Formula  Space group  Case  Method  Remark  Result  observed
GeGaBiSe  P3m1  on the lattice of GeGaSbSe  PET-OMat-S+D3(BJ) (machine-learned potential)  -  elastic constant C44 17.99 GPa; Poisson's ratio (Hill average) 0.298  -
RbGaBiH  P3m1  -  DFT (PBEsol)  -  elastic constant C44 12.67 GPa; Poisson's ratio (Hill average) 0.256; longitudinal speed of sound in a polycrystal 2.722 km/s; transverse speed of sound in a polycrystal 1.560 km/s; elastic Debye temperature 171.8 K  -
hexagonal ScZnGa  No. 189  -  PET-OMat-S (machine-learned potential)  -  elastic constant C44 58.51 GPa; Poisson's ratio (Hill average) 0.322; longitudinal speed of sound in a polycrystal 4.562 km/s; transverse speed of sound in a polycrystal 2.339 km/s; elastic Debye temperature 299.0 K  -
rhombohedral Cd5Hg2Te7  No. 160  -  PET-OMat-S (machine-learned potential)  -  elastic constant C44 11.24 GPa; Poisson's ratio (Hill average) 0.328; longitudinal speed of sound in a polycrystal 2.907 km/s; transverse speed of sound in a polycrystal 1.470 km/s; elastic Debye temperature 147.8 K  -
tetragonal LuBiO4  No. 141  -  hybrid DFT (HSE06)  doubtful: the cell is unstable against strain in DFT  elastic constant C44 52.80 GPa; Poisson's ratio (Hill average) 0.383; longitudinal speed of sound in a polycrystal 4.542 km/s; transverse speed of sound in a polycrystal 1.981 km/s; elastic Debye temperature 269.7 K  -
trigonal TeAsCl  No. 156  -  MACE-MPA-0+D3(BJ) (machine-learned potential)  -  elastic constant C44 7.13 GPa; Poisson's ratio (Hill average) 0.284  -
trigonal BaAl2Hf2O8  No. 147  in the unit cell of BaAl2Ti2O8  SevenNet-l3i5 (machine-learned potential)  -  elastic constant C44 18.10 GPa; Poisson's ratio (Hill average) 0.394; longitudinal speed of sound in a polycrystal 4.879 km/s; transverse speed of sound in a polycrystal 2.041 km/s; elastic Debye temperature 267.7 K  -
hexagonal titanium mononitride  No. 187  -  SevenNet-l3i5 (machine-learned potential)  -  elastic constant C44 81.98 GPa; Poisson's ratio (Hill average) 0.255; longitudinal speed of sound in a polycrystal 9.481 km/s; transverse speed of sound in a polycrystal 5.437 km/s; elastic Debye temperature 837.2 K  TiN (Fm-3m): Poisson's ratio = 0.25, longitudinal speed of sound = 9.4 km/s (Brillouin scattering), transverse speed of sound = 5.72 km/s (Brillouin scattering), Debye temperature = 650 K
CrFe2Ni5  I4/mmm  -  MEAM (force field)  -  elastic constant C44 103.0 GPa; Poisson's ratio (Hill average) 0.310; longitudinal speed of sound in a polycrystal 5.903 km/s; transverse speed of sound in a polycrystal 3.099 km/s; elastic Debye temperature 459.4 K  -
tetragonal FePd3Ni4  No. 139  -  EAM (force field)  -  elastic constant C44 79.35 GPa; Poisson's ratio (Hill average) 0.354; longitudinal speed of sound in a polycrystal 4.628 km/s; transverse speed of sound in a polycrystal 2.198 km/s; elastic Debye temperature 315.6 K  -
trigonal MgBi2O6  No. 162  -  MACE-MPA-0 (machine-learned potential)  -  elastic constant C44 37.51 GPa; Poisson's ratio (Hill average) 0.327; longitudinal speed of sound in a polycrystal 4.557 km/s; transverse speed of sound in a polycrystal 2.311 km/s; elastic Debye temperature 323.0 K  -
LaSr3Pd  I4mm  -  HSE03  -  elastic constant C44 11.56 GPa; Poisson's ratio (Hill average) 0.245; longitudinal speed of sound in a polycrystal 2.890 km/s; transverse speed of sound in a polycrystal 1.680 km/s; elastic Debye temperature 156.2 K  -
cubic NaPbMnH6  No. 216  -  WC  -  elastic constant C44 17.70 GPa; largest spin moment on one atom 2.039 μB; Poisson's ratio (Hill average) 0.288; longitudinal speed of sound in a polycrystal 3.494 km/s; transverse speed of sound in a polycrystal 1.906 km/s; elastic Debye temperature 289.7 K  -
tetragonal Fr2PdF5  No. 123  -  PET-MAD-S 1.6 (machine-learned potential)  -  elastic constant C44 16.51 GPa; Poisson's ratio (Hill average) 0.283; longitudinal speed of sound in a polycrystal 2.911 km/s; transverse speed of sound in a polycrystal 1.602 km/s; elastic Debye temperature 189.8 K  -
rhombohedral ScSiO  No. 166  -  SevenNet-0 (machine-learned potential)  -  elastic constant C44 56.11 GPa; Poisson's ratio (Hill average) 0.349; longitudinal speed of sound in a polycrystal 7.150 km/s; transverse speed of sound in a polycrystal 3.445 km/s; elastic Debye temperature 469.5 K  -
tetragonal K2MgCl2Br2  No. 139  -  PET-OMat-S (machine-learned potential)  -  elastic constant C44 6.14 GPa; Poisson's ratio (Hill average) 0.291; longitudinal speed of sound in a polycrystal 3.520 km/s; transverse speed of sound in a polycrystal 1.912 km/s; elastic Debye temperature 204.1 K  -
rhombohedral Nb2Ru3Sn2  No. 160  -  PET-OMAD-S (machine-learned potential)  -  elastic constant C44 73.24 GPa; Poisson's ratio (Hill average) 0.321; longitudinal speed of sound in a polycrystal 5.439 km/s; transverse speed of sound in a polycrystal 2.790 km/s; elastic Debye temperature 360.6 K  -
Fe2NiAl3  P4/mmm  -  PET-OMat-S (machine-learned potential)  -  elastic constant C44 127.3 GPa; Poisson's ratio (Hill average) 0.271; longitudinal speed of sound in a polycrystal 6.983 km/s; transverse speed of sound in a polycrystal 3.913 km/s; elastic Debye temperature 568.5 K  -
RhSn2  Fm-3m  -  DFT (r2SCAN)  -  elastic constant C44 32.16 GPa; Poisson's ratio (Hill average) 0.365; longitudinal speed of sound in a polycrystal 4.248 km/s; transverse speed of sound in a polycrystal 1.961 km/s; elastic Debye temperature 237.1 K  -
tetragonal HfCo4Zn2Ge  No. 123  -  MACE-MPA-0 (machine-learned potential)  -  elastic constant C44 102.7 GPa; Poisson's ratio (Hill average) 0.339; longitudinal speed of sound in a polycrystal 5.242 km/s; transverse speed of sound in a polycrystal 2.586 km/s; elastic Debye temperature 370.2 K  -
rhombohedral PdLi6  No. 166  -  PET-OMat-S (machine-learned potential)  -  elastic constant C44 6.31 GPa; Poisson's ratio (Hill average) 0.372; longitudinal speed of sound in a polycrystal 3.865 km/s; transverse speed of sound in a polycrystal 1.743 km/s; elastic Debye temperature 230.0 K  -
Ta2Pb  I4/mmm  -  PET-OMat-S (machine-learned potential)  -  elastic constant C44 72.39 GPa; Poisson's ratio (Hill average) 0.294; longitudinal speed of sound in a polycrystal 3.800 km/s; transverse speed of sound in a polycrystal 2.052 km/s; elastic Debye temperature 250.4 K  -
hexagonal Sc2PSb  No. 194  -  PET-OMat-S (machine-learned potential)  -  elastic constant C44 67.31 GPa; Poisson's ratio (Hill average) 0.270; longitudinal speed of sound in a polycrystal 5.392 km/s; transverse speed of sound in a polycrystal 3.025 km/s; elastic Debye temperature 358.1 K  -
tetragonal In4GeSb2Te  No. 121  -  DFT (r2SCAN)  -  elastic constant C44 28.11 GPa; Poisson's ratio (Hill average) 0.286; longitudinal speed of sound in a polycrystal 3.610 km/s; transverse speed of sound in a polycrystal 1.975 km/s; elastic Debye temperature 202.4 K  -